Computed values

formula & symmetry & system & method & remark & total spin moment per cell [μB] & largest local magnetic moment (spin contribution) [μB] \\
\hline
ZnSiO3 ilmenite & - & Co_Zn, on 1 of 8 sublattice sites & r2SCAN & - & 3 & 2.603 \\
stannite-type Ag2ZnSnS4 & - & Ta_Sn, on 1 of 4 sublattice sites & SCAN & doubtful: the moment doesn't fit the electron count, so bands are partly filled on this k-mesh & 0.777 & 0.488 \\
monoclinic AmI2 & P21/c & Br_I (3-fold site), on 1 of 16 sublattice sites & PBEsol & - & 56 & 6.624 \\
triclinic ZnCrPO5 & P-1 & Cu_Zn, on 1 of 4 sublattice sites & r2SCAN+rVV10 & - & 1 & 2.474 \\
tetragonal BaTiNiAs2 & I-4m2 & Ni_Ti (q = 0), 25-atom simulation cell & LDA & doubtful & 0.309 & 0.068 \\
trigonal In7AlAs3Sb5 & P3m1 & Sb_i (q = 0), 48-atom simulation cell & r2SCAN+D4 & doubtful & 0.469 & 0.090 \\
Cs2TeCl4Br2 & I4/mmm & neutral Cs vacancy, 36-atom cell & MS-B86bl & doubtful: the moment doesn't fit the electron count, so bands are partly filled on this k-mesh & 0.750 & 0.032 \\
Hf2Sn2S7Se & Pm & neutral S vacancy (site 7 of 7), 24-atom cell & r2SCAN+D3(BJ) & doubtful & 0.222 & 0.038 \\
alpha-PbO2 & Pbcn & Li substituting for Pb, 1 in 8 & r2SCAN & - & 3.031 & 0.818 \\
B1 BaO & - & H_O, on 1 of 16 sublattice sites & EV93 & doubtful: the moment doesn't fit the electron count, so bands are partly filled on this k-mesh & 0.771 & 0.012 \\
tetragonal Tl2CrFeF6 & I4/mmm & Fe_i (q = 0), 30-atom simulation cell & PBEsol+U & doubtful: the moment doesn't fit the electron count, so bands are partly filled on this k-mesh & 26.89 & 3.737 \\
triclinic Y6RuI10 & P-1 & Ru_I (q = 0) (site 2 of 5), 34-atom simulation cell & PBEsol & - & 1 & 0.115 \\
monoclinic Li2TiO3 & C2/c & Li_Ti (q = 0), 36-atom simulation cell & AM05 & - & 3 & 0.602 \\
monoclinic BiTeO3I & P21/c & Pb_Bi, on 1 of 4 sublattice sites & PBEsol & - & 1 & 0.310 \\
trigonal InGaSe2 & P3m1 & Br_Se (site 4 of 4), on 1 of 16 sublattice sites & rev-vdW-DF2 & doubtful & 0.107 & 0.004 \\
Ti4SnTe8 & R-3m & neutral Ti vacancy (site 2 of 2), 26-atom cell & LDA & doubtful & 0.015 & 0.012 \\